* SrPtIn in P-62m: SOGGA N(E) within ~0.2 eV of E$_{F}$ 0.556 states/eV per atom
* Ru$_{2}$Co$_{3}$ in No. 12, (100) face, 7.2-Å-thick slab: LDA N(E) within ~0.2 eV of E$_{F}$ 1.969 states/eV per atom, spin polarization near E$_{F}$ -8.31 %, max. atomic spin moment m$_{s}$ 1.346 μB